Calculated properties

| compound | system | functional | remark | ⁶⁹Ga nuclear quadrupole coupling eQV_zz/h [MHz] | asymmetry of the EFG tensor |
|---|---|---|---|---|---|
| gallium mononitride | rhenium substituting for gallium (Re(Ga)), charge +1, spin 1/2, about Cs symmetry, nucleus: Ga with 4 N at 1.93 to 1.97 Å, 3.15 Å from the atom with the most spin | hybrid DFT (HSE06) | the sign means little, as η is near 1 | 9.57 | 0.93 |